DFT results

r²SCAN gives an In atom (bonded to 5 O at 2.12 to 2.37 Å) in amorphous In-Ga-Zn oxide (In:Ga:Zn = 3:2:1) (defect-free, quenched sample 6) (remark: such values missed their lab check, which had only other elements; a learned potential made the glass; the sign means little, as η is near 1) a C_Q(¹¹⁵In) of -170 MHz and a quadrupolar asymmetry parameter η_Q of 0.98.

r²SCAN gives Mo-for-Ti substitutional defect at the coincidence heterointerface between C54 TiSi2(001) and Si-terminated 3C-SiC(111) (substituting for Ti 1.2 Å from the interface plane, one solute atom per 0.59 nm², matched at 3:7 surface cells, rotated by 10.7°, SiC strained by 1.6% and 1%, with a the shortest axis and c the longest) (remark: not checked against measurements; an idealized interface, with no sites tried inside the SiC) an impurity segregation energy with respect to a substitutional lattice site in bulk TiSi2 (negative if bound) of 0.08 eV.

ωB97M-V/SMD//B3LYP-D4 predicts that In-O bond breaking by aqueous H2O2 in the In(OH)2(H2O)-OSi(OH)3 cluster model of In silicate without splitting the etchant's O-O bond (3 further explicit waters, etchant at 1 mol/L, a path on which the metal first binds the new group) (remark: this method missed its lab check; a structure keeps a stray imaginary mode; includes the metal's uptake of water; the metal may hold too few waters; forms with a further bridge, which can be much lower, were left out) has a free energy of the In–O bond-breaking transition state TS4 relative to the isolated reactants at 25 °C of 8.4 kJ mol⁻¹.

HSE06 ΔSCF on r2SCAN+rVV10 geometries predicts that an N atom (in C2H6N; bonded to 2 C, and to Si of the surface) of reacted ZrCp(NMe2)3 (split into C9H17FN2Zr (with F from the slab, with no bond to the surface) and C2H6N (on Si)) on α-cristobalite SiO2(101) with 4.9 F per nm² (coverage 0.61 per nm²) (remark: not checked against measurements; other products may be lower) has a core-electron binding-energy shift, N 1s, relative to N bonded to 2 C and Zr in ZrCp(NMe2)3 gas, averaged over 3 such sites of 1.80 eV.

BEEF-vdW on rev-vdW-DF2 geometries predicts that an ordered monolayer of the carboxylic acid C8H8O2 (R-COOH → RCOO* + H*, R = benzyl, H* on a surface anion) on unpassivated (10-10) face of wurtzite ZnO (2.98 molecules per nm², 1 per cell) (remark: this kind of calculation missed its lab check; such changes were mostly too negative) has a ΔΦ (vacuum level shift, no band bending) of -0.73 eV.

r²SCAN gives Be diffusion by exchange with a vacancy in titanium(IV) carbide (TiC) (Fm-3m) (on Ti's site, paired with a vacancy of Ti) (remark: this method missed its lab check; a lower path may be missing; may be too low, as another hop didn't converge) a diffusion activation energy at constant vacancy concentration of 3.50 eV.

r²SCAN gives interstitial C near the interface of SiO2 on 4H-SiC(1-100) (0.6 Å into the amorphous SiO2 from interface 2, bonded to 1 O + 1 Si at charge +2, bonded to 3 Si at charge -2) (remark: one site in one model; one charge is only metastable; the same calculation in HSE06 missed its lab check) a thermodynamic transition level ε(+2/+1) relative to the 4H-SiC valence band maximum of -0.78 eV.

DD-r2SCAN gives Cl on C's site in 3C-SiC (F-43m) (net spin 0 μB at charge +3 and 1 μB at charge +2) (remark: such barriers missed their lab check, and real ones can be far lower) an E_b,n (classical, CC diagram, q = +3 before capture) of 1.37 eV and a Marcus barrier for conduction-band electron capture by the +3 charge state of 1.20 eV.